Simulation summary

- bare, unpassivated (101) surface of the anatase polymorph of TiO2, surface Ti atom (bonded to 5 O, and to Cl of the adsorbate; 0.8 Å below the adsorbate-free surface's top heavy atom; one of 3 alike) beside intact adsorbed TiCl4, coverage 0.86 × 10¹⁴ cm⁻²: PBEsol ΔSCF on r²SCAN+rVV10 geometries (remark: its lab check passed, but had no case like this; less sure, as electrons probably drifted into a level that the hole pulls down; less sure for a transition metal in a compound) binding energy offset of the titanium 2p3/2 photoemission peak from the substrate's own peak -0.05 eV
- clean (100) surface of TiN, surface Ti atom (bonded to 5 N, and to Cl of the adsorbate; 0.1 Å below the adsorbate-free surface's top heavy atom; one of 2 alike) beside intact adsorbed SiMe2Cl2, coverage 0.86 × 10¹⁴ cm⁻²: r²SCAN ΔSCF on r²SCAN+rVV10 geometries (remark: its lab check passed, but had no case like this; partly dissociated, with a bond stretched by over 18%; at best metastable, as a reacted form is lower) binding energy offset of the titanium 2p3/2 photoemission peak from the substrate's own peak 0.08 eV, Ti 2p3/2 initial-state shift vs. the substrate line 0.18 eV, final-state contribution to the Ti 2p3/2 core-level shift relative to the substrate peak -0.10 eV
- clean C54-TiSi2(001), surface Ti atom (bonded to 8 Si, and to O and C of the adsorbate; 0.1 Å above the adsorbate-free surface's top heavy atom) beside reacted Co(CO)3(NO) (split into C3CoO3 (on Si and Ti), N (on Si and Ti) and O (on Si and Ti)), coverage 0.64 × 10¹⁴ cm⁻²: RPBE ΔSCF on r²SCAN+rVV10 geometries (remark: its lab check passed, but had no case like this; the thin slab distorts; the surface is metastable, as it has a lower form; other products may be lower) binding energy offset of the titanium 2p3/2 photoemission peak from the substrate's own peak 0.64 eV
- monoclinic HfO2(-111) fluorinated to 18.3 F atoms/nm², Ti atom (bonded to 4 Cl, and to 2 F of the surface) of intact adsorbed TiCl4, coverage 0.76 × 10¹⁴ cm⁻²: PBEsol ΔSCF on r²SCAN+rVV10 geometries (remark: not checked against measurements; the surface is metastable, as it has a lower form; partly dissociated, with a bond stretched by over 18%; a bond of the surface opens; less sure for a transition metal in a compound) Ti 2p3/2 binding energy shift relative to Ti bonded to 4 Cl in gas-phase TiCl4 -0.21 eV
- (OH + H)/Si(100)-(2×1) (one pair per dimer, all OH on one side of the row), Ti atom (bonded to 4 I, and to O of the surface) of intact adsorbed TiI4, coverage 0.85 × 10¹⁴ cm⁻²: PBEsol ΔSCF on r²SCAN+rVV10 geometries (remark: not checked against measurements; the surface is metastable, as it has a lower form; less sure, as electrons probably drifted into a level that the hole pulls down; less sure for a transition metal in a compound) core-level Ti 2p3/2 binding-energy shift (relative to Ti bonded to 4 I in gaseous titanium tetraiodide) -2.21 eV